Calculations on interstitial C at the coincidence interface of B20 CoSi(001) with N-terminated TiN(111) (solute coverage 1 atom per 1.15 nm², 6:15 coincidence cell, 0° rotation, TiN strained 1.5% and -2.4%) with r2SCAN (remark: not checked against measurements; an idealized interface, with no sites tried inside the TiN; may not be fully relaxed; the host has moments that may be an artifact; the interface was relaxed in a higher electronic state) yield a ΔEFS of an interstitial solute, bulk CoSi site to CoSi fracture surface (negative if bound) of -2.75 eV.